Calculated properties

* H_i defect in amorphous In-W oxide, cation ratio In:W = 5:1, Δμ = 0 relative to ½H2, E_F = CBM, sample 5 with 165 atoms: r2SCAN meta-GGA (remark: a learned potential made the glass; not checked against measurements) formation energy at the most stable site (charge +1) -0.84 eV, formation energy at the most stable site (charge -1, counting only the hydride at -1) 0.56 eV, formation energy at the most stable site (charge -1, as a hydroxyl beside two trapped electrons) 0.14 eV
* H_i defect in amorphous In-Sn oxide, cation ratio In:Sn = 9:1, Δμ = 0 relative to ½H2, E_F = CBM, sample 2 with 153 atoms: HSE06 (relaxed in HSE06) (remark: a learned potential made the glass; not checked against measurements) formation energy at the most stable site (charge +1) -1.60 eV, formation energy at the most stable site (charge -1, counting only the hydride at -1) 1.07 eV, formation energy at the most stable site (charge -1, as a hydroxyl beside two trapped electrons) 0.54 eV